Calculated properties

Formula	Symmetry	System	Theory	Remark	Surface energy [J/m²]
TiCoCuAl	P4mm, tetragonal	(110) facet, 7.9 Å thick	DFT (PBEsol)	-	1.87
mercuric sulfate (HgSO₄)	Pmn2₁, orthorhombic	(100) facet, 16.4 Å thick	SevenNet-l3i5 (machine-learned potential)	-	0.21
HfCu	Pm-3m, cubic	(110) facet, 6.8 Å thick	DFT (PBE)	doubtful: it includes the strain energy of another functional's geometry	1.76
Si₂CGe	Pmn2₁, orthorhombic	(100) facet, 11.7 Å thick	DFT (LDA)	doubtful: it includes the strain energy of another functional's geometry	0.75
Ru₂PtNi	P3m1, trigonal	(11-20) facet, 5.4 Å thick	PET-OMat-S (machine-learned potential)	-	2.57
HfNi₂Si₂	I4/mmm, tetragonal	(100) facet, 7.4 Å thick	DFT (PBE)	doubtful: it includes the strain energy of another functional's geometry	2.23
GaAlAsSb	P3m1, trigonal	(11-20) facet, 8.5 Å thick	DFT (PBE)	-	0.40
WMoN₂	P-3m1, trigonal	(10-10) facet, 9.8 Å thick	DFT (PBEsol)	-	2.25
In₂NAs	P3m1, trigonal	(11-20) facet, 7.7 Å thick	MACE-MPA-0 (machine-learned potential)	-	0.25
Ni₂CuAl₃	Cmmm, orthorhombic	(010) facet, 12.3 Å thick	DFT (PBEsol)	-	1.72
Zr₂SiGe	Pmn2₁, orthorhombic	(010) facet, 21.0 Å thick	optB88-vdW	doubtful: it includes the strain energy of another functional's geometry	2.18
BiCuSeO	P4/nmm	(100) surface, 4.0 Å film	MACE-MPA-0 (machine-learned potential)	-	0.29
Co₂PtAl	I4/mmm, tetragonal	(100) facet, 3.6 Å thick	EAM (force field)	-	1.99
Fe2P-type palladium silicide	-	(10-10) facet, 11.1 Å thick	DFT (r2SCAN)	doubtful: it includes the strain energy of another functional's geometry	1.56
GaAlNAs	P3m1, trigonal	(11-20) facet, 7.0 Å thick	DFT (LDA)	doubtful: it includes the strain energy of another functional's geometry	0.28
CoPd2Ni3	Amm2	(010) surface, 7.5 Å film	EAM (force field)	-	1.72